Simulation summary

According to r²SCAN+rVV10, the reaction [CH3S]* + Ru(EtCp)2 → EtCp* + [CH3S]Ru(EtCp) (Ru(EtCp)2 = bis(ethylcyclopentadienyl)ruthenium) at a full inhibitor layer of methanethiol (bound by MeSH → CH3S* + ½ H2; 6.3 per nm²), less one molecule per cell, on clean Ru(0001) (A = 1.57 nm² per cell) (remark: not checked against measurements) has a reaction energy from the separated reactants to the separated products of 3.89 eV. At the optB88-vdW//rev-vdW-DF2 level, the reaction Mo(PhEt)2* + O* → Mo(cyclo[C(CHCH3)CHCHCHCHCH])(PhEt)* + OH* on Mo(110) (PhEt: ethylbenzene) (remark: this method puts whole depositions too far uphill) shows a reaction energy relative to isolated adsorbed species, without coadsorbate interactions of -2.09 eV.